{"compound": "LuSi", "space_group": "Cmcm", "system": "interstitial Lu (Lu(i))", "method": "RPBE", "remark": "the same calculation in r2SCAN missed its lab check on diffusion in compounds; its lowest form is Lu on Si's site plus Si interstitial", "migration barrier counted from the lowest metastable state on its path (along b) [eV]": 1.58}